Simulation summary

| compound | space group | case | method | remark | result |
|---|---|---|---|---|---|
| gaseous Mn(SiH3)(CO)4⁺ | - | doublet, rearranged, cation of: tetracarbonyl(silyl)manganese | PBE0-D3(BJ)//ωB97X-D3(BJ) | - | ΔE$_{el}$(doublet → quartet) 0.50 eV |
| reaction Al(N(CH$_{3}$)$_{2}$)3* → Al(N(CH$_{3}$)$_{2}$)2* + N(CH$_{3}$)$_{2}$* on Al-terminated RuAl(100) precovered with 5.0 Cl per nm² | - | 1.61 nm² of surface per periodic cell | RPBE//rev-vdW-DF2 | the layer rearranges into a higher form than its reference, and a lower one may exist; any barrier to entering the layer is left out | transition-state energy relative to the gas-phase reactant 0.69 eV |
| baddeleyite-type HfO$_{2}$ | - | pair made of Hf-site Sn and O-site N, most favourable atomic arrangement for each defect charge | r2SCAN | not checked against measurements | relaxation volume ΔV$_{rel}$ of the -1 charge state, Fermi energy at the valence band edge 4.8 Å^3; V$_{rel}$ (q = -1, E$_{F}$ = CBM) 3.9 Å^3; dE_f/dε_∥ ((001) biaxial strain, tension positive, charge state -1, E$_{F}$ = E$_{VBM}$) -32 meV/%; dE_f/dε (uniaxial stress ∥ [100], tensile ε > 0, q = -1, E$_{F}$ = E$_{VBM}$) -68 meV/% |
| clean Ir(111) surface | - | band of the umbrella of GeH3 bonded to Ir (one mode per cell) at the reacting site after the step GeH4 → GeH3* + H*, cell covering 1.0 square nanometres | r2SCAN+rVV10 | not checked against measurements; the product may have lower forms | infrared intensity I$_{⊥}$ (per cell, field perpendicular to the surface plane) 110 km/mol |
| AlN (P63mc) at a doping level of 1.3×10²¹ cm⁻³ (2.78% substitution of Al by In) | - | periodically repeated neutral dopants, lattice constants fixed at the undoped r2SCAN values, no SOC | LAK on r2SCAN geometries | the same calculation in HSE06 missed its lab check | computed energy gap change due to doping, between the band edges of host character -0.256 eV |
| gaseous Sb(SiH3)3 | - | name: tris(silyl)antimony | G0W0@ωB97X-D3(BJ)//ωB97X-D3(BJ) | - | vertical ionization energy from occupied level 1 (counted from the HOMO, degenerate levels as one) 9.1 eV |
| SiO$_{2}$ (amorphous, 1.4 free OH/nm²) | - | one impact of a neutral 25 eV Ar atom, incident along the normal, aimed at a point 0.1 Å from the highest Si atom, on a line that passes 1.28 Å from O at the top and 1.96 Å from H 0.1 Å above the top, slab at 0 K | r2SCAN molecular dynamics | the total energy wasn't well conserved; one trajectory, not a mean; a learned potential made the glass | kinetic energy of the atoms remaining in or on the target in the last MD frame (513 fs) 5.12 eV; net potential energy gained by the end of the 513 fs simulation 4.37 eV; energy dissipated by the damping representing the surrounding solid by the end of the 513 fs run 13.50 eV |
| an O vacancy with added 2 H near the interface of SiO2 on the polar faces of 4H-SiC | - | 3.1 Å into the amorphous SiO2 from interface 1, the Si face, (0001), of 4H-SiC against SiO2 | r2SCAN | one site in one model; not checked against measurements | binding energy (positive if bound) relative to 2 separate atoms of interstitial H 4.1 Å into the amorphous SiO2 (Fermi level at the VBM of 4H-SiC) 1.55 eV |
| second intermediate (Int2) in aqueous NH$_{2}$O⁻ cleavage of the Si-Si bond in the SiH$_{2}$(OH)-SiH$_{3}$ silicon cluster model | - | 3 further explicit waters, etchant at 1 mol/L, associative path; at this point: with the bond broken and a new group on the center | ωB97M-V/SMD//B3LYP-D4 | - | net atomic charge of the silicon centre from intrinsic atomic orbitals 1.36 e; net atomic charge of the leaving Si from IAO population analysis -0.26 e |
| SiH$_{3}$SiH$_{2}$ on the Ni-terminated (100) surface of δ-Ni$_{2}$Si (axes b < a < c) bearing 2.9 CH$_{2}$CHCH$_{2}$ species per nm² | - | 1.05 nm² of surface per periodic cell | optB88-vdW//rev-vdW-DF2 | the same calculation in rev-vdW-DF2 missed its lab check on clean surfaces; the layer rearranges into a higher form than its reference, and a lower one may exist; an adsorbate has partly split | formation energy with SiH$_{4}$(g) and H$_{2}$(g) as reference states -1.39 eV |
| clean W(110) surface | - | F atom (bonded to C, and to W of the surface; one of 3 alike) of intact adsorbed hexafluorobutadiene, surface concentration Γ = 0.88 nm⁻² | PBEsol ΔSCF on r2SCAN+rVV10 geometries | not checked against measurements; at best metastable, as a reacted form is lower | ΔE$_{B}$(F 1s) + Φ(adsorbate-free surface), relative to the average over 3 F bonded to C in gaseous C$_{4}$F$_{6}$ -3.92 eV |
| amorphous 5:1:6 indium-gallium-zinc oxide | - | Ga atom (bonded to 4 O; 3.90 Å from the defect) at an O vacancy (charge 0; the missing O was bonded to 1 In and 3 Zn; nearest metals In at 1.8 Å, Zn at 1.9 Å, Zn at 2.1 Å, Zn at 2.7 Å and Zn at 3.7 Å) | LAK on r2SCAN geometries | such values missed their lab check; a learned potential made the glass; the sign means little, as η is near 1 | C_Q (e²qQ/h) of ⁷¹Ga -17.7 MHz |
| surface-hydroxylated bixbyite-structured In$_{2}$O$_{3}$(111) bearing 3.4 bridge-bonded OH per nm² | - | surface O atom (bonded to 3 In, and to Al of the adsorbate; 0.4 Å below the adsorbate-free surface's top heavy atom) beside the adsorbed product of the step O-H* + AlCl3 → O-AlCl2* + HCl, surface concentration Γ = 0.56 nm⁻² | r2SCAN+rVV10 | the product may have lower forms | minimum O–In bond length 2.17 Å; maximum bond distance r$_{max}$(O–In) 2.40 Å; surface–adsorbate O–Al bond length 1.75 Å |
| monoclinic ZrO$_{2}$ | - | O-site Se, charge -1, spin 1/2, on the O site with 3 Zr at a mean 2.09 Å, about C1 symmetry, nucleus: Zr with 7 O at 2.04 to 2.34 Å and 1 Se at 3.42 Å, 4.03 Å from the atom with the most spin | PBEsol on HSE06 geometries | hardly checked against measurements for such a metal; the orbital term is left out, and may be large; the isotropic part lacks core polarization | ⁹¹Zr dipolar hyperfine term T (A∥ = a$_{iso}$ + 2T) 1.33 MHz |
| polar orthorhombic (Pca21) ZrO2 with Sc on 6.25% of the cation sites and Cl on 3.12% of the anion sites | - | stress-free, one quasi-random Zr30Sc2O62Cl2 cell, uniform polarization reversal with the polar and spacer layers swapping roles | PBEsol | the same calculation in r2SCAN+rVV10 missed its lab check; real films switch at far lower fields | intrinsic E$_{c}$ from the steepest slope of the path (forward) 10.0 MV/cm; backward-switching intrinsic E$_{c}$, from the steepest gradient of the energy–polarization path 1.6 MV/cm |
| hydroxyl-terminated α-Al$_{2}$O$_{3}$(0001) at a bridging OH coverage of 15.3 nm⁻² | - | C atom (in a molecule with no bond to the surface; bonded to 3 H and C; one of 2 alike) of intact adsorbed Ru(EtCp)2, surface concentration Γ = 0.73 nm⁻² | r2SCAN+rVV10 | - | length of the C–H bond 1.09 Å; d(C–C) 1.52 Å; height above the topmost non-hydrogen atom of the adsorbate-free surface 3.1 Å |
| CH$_{3}$CH$_{2}$CCHCHCHCH* on Co/Si-terminated CoSi$_{2}$(110) | - | - | rev-vdW-DF2 | this method missed its lab check | formation energy with CH$_{4}$(g) and H$_{2}$(g) as reference states 6.07 eV |
| diamond cubic Si | Fd-3m | Au on Si's site next to interstitial Fe, charge 0, spin 3/2, about Cs symmetry, nucleus: Si with 3 Si at 2.33 to 2.34 Å, 1 Au at 2.42 Å and 1 Fe at 2.91 Å, 2.91 Å from the atom with the most spin | r2SCAN on HSE06 geometries | - | net unpaired spin inside the atomic Voronoi polyhedron 0.060 electrons |
| MFM capacitor at 0 V (ferroelectric: Pca21 Hf$_{0.5}$Zr$_{0.5}$O$_{2}$ (111), both electrodes: Ir (111)) | - | 6 cation planes thick, ordered alloy, fcc Ir strained to fit the film, abrupt single-domain model, polarization counted from cubic fluorite, with 1/2 F added for each outermost cation at its top interface | PBEsol on r2SCAN+rVV10 geometries | not checked against measurements; such voltages were far off in lab checks, mostly with the wrong sign | built-in bias from the top-minus-bottom electron barrier difference at zero electric displacement 0.12 V |
| MgZn3Se4 | P-43m | interstitial Ti, an ordered alloy | DD-RSH-CAM | - | minimum Ti–Se interatomic distance in charge state +3 2.46 Å; minimum Ti–Se interatomic distance in charge state +2 2.73 Å; minimum Ti–Zn interatomic distance in charge state +1 2.70 Å |
| ferroelectric orthorhombic (Pca2_1) Hf$_{0.5}$Zr$_{0.5}$O$_{2}$ with 1.56% uncompensated oxygen vacancies (per O site) | - | (111) film, -2% biaxial strain, Hf$_{16}$Zr$_{16}$O$_{63}$ SQS cell, homogeneous polarization switching via Pbcm with O crossing the cation planes | HSE06 on r2SCAN+rVV10 geometries | not checked against measurements | switching barrier E$_{b}$ 155.3 meV per formula unit |
| GaAs | F-43m | ordered alloy with Cd on 1 of 8 Ga sites, neutral Ga7CdAs8 cell of symmetry F-43m, in shear on (111) along [11-2], other stresses relaxed | r2SCAN | - | strain normal to the shear plane at 1.4% shear strain 0.0 %; strain normal to the shear plane at 3.5% shear strain -0.1 %; strain normal to the shear plane at 7% shear strain -0.1 %; strain normal to the shear plane at 10.5% shear strain -0.1 %; strain normal to the shear plane at 14% shear strain -0.2 %; strain normal to the shear plane at 17.5% shear strain -0.2 % |
| amorphous 1:1:2 indium-gallium-zinc oxide | - | Ga atom (bonded to 4 O; 2.80 Å from the defect) at interstitial H (charge -1; as a hydroxyl; nearest metals Ga at 2.3 Å, Zn at 2.5 Å, Ga at 2.5 Å, Ga at 2.8 Å and Zn at 3.0 Å) | HSE06 on r2SCAN geometries | such values missed their lab check; a learned potential made the glass; metals trap two of the electrons, and in HSE06 such forms are almost never as stable as charge +1; includes a lasting rearrangement of the glass | C_Q (e²qQ/h) of ⁷¹Ga -13.6 MHz |
| amorphous Ga-Zn-O with Ga:Zn = 2:1 | - | O atom (bonded to 1 Ga and 2 Zn; 3.98 Å from the defect) at interstitial H (charge +1; as a hydroxyl; nearest metals Ga at 2.4 Å, Zn at 2.5 Å, Ga at 2.5 Å, Ga at 2.6 Å and Zn at 3.3 Å) | r2SCAN | not checked against measurements; a learned potential made the glass; without the cell's charged background, about 0.2 eV higher per unit of positive charge; with the core hole its sign may differ | ΔE$_{B}$(O 1s, initial state) with respect to the pristine-film O average -0.46 eV; initial-state oxygen 1s core-electron binding energy minus that of the same atom without the defect 0.05 eV |